DFT results

With PBE, we obtain for Hf2PtNiSi2 (P21/m) an E_form of -1.01 eV/atom.